Task: estimate the HSE06 result for a Ga dangling bond (backed by three N) with Si in place of the Ga near the interface of HfO2 on GaN(0001) (0.7 Å into the GaN from interface 1, the Ga face, (0001), of GaN against HfO2) (remark: one site in one model; shallow levels aren't counted).
Answer: lowest-energy charge state with the Fermi level at the GaN valence band edge 2 e and charge state with the lowest formation energy for EF at the CBM of GaN 0.00 e

Task: estimate the r2SCAN-D4/SMD//B3LYP-D4 result for H3PO4 attack on a Si(OH)3-OSi(OSiH3)3 cluster representing SiO2 with Si–O bond rupture in aqueous medium (3 additional explicit H₂O, etchant at 1 mol L⁻¹, associative reaction path) (remark: this method missed its lab check; the change with temperature is unreliable).
Answer: log10(k_Eyring/s⁻¹) per bond at 80 °C with 1 mol/L etchant 1.2 and log10(k_Eyring/s⁻¹) per bond at 160 °C with 1 mol/L etchant 1.3